Al3Bi5Br12 in R-3c | r2SCAN+rVV10 (remark: without LO-TO splitting) | top optical phonon: 417 cm-1
2H-FeCuO2 in P6_3/mmc | r2SCAN+U | mean linear thermal expansion at 300 K: 6.1 ppm/K | mean linear thermal expansion from 300 to 1000 K: 7.5 ppm/K | fully quasi harmonic thermal expansion at 300 K: 6.2 ppm/K | mean Gruneisen parameter at 300 K: 0.93 | thermal pressure at 300 K: 2.7 MPa/K | zero point swelling: 0.69 % of volume
TiTl2F6 in P-3m1, free carriers (electrons) | HSE06+SOC (remark: The electrons are so heavy that they may hop rather than move in bands, which the calculation assumes) | Seebeck coefficient at 900 K (doping 1e+18 per cm³): -903 μV/K | Seebeck coefficient at 900 K (doping 1e+19 per cm³): -704 μV/K | Seebeck coefficient at 900 K (doping 1e+20 per cm³): -506 μV/K | Seebeck coefficient at 900 K (doping 1e+21 per cm³): -306 μV/K
Bi2Ca2Sr2S in I4/mmm | r2SCAN+rVV10 (remark: has imaginary modes) | most imaginary phonon frequency: -29 cm-1 | highest phonon frequency: 415 cm-1 | highest longitudinal phonon frequency at gamma: 415 cm-1